Simulation summary

Calculations on MoCo2Al [Fm-3m] (+3% axial strain along [001] at fixed cross-section) with DFT-LDA yield a theoretical bandgap energy of 0.00 eV.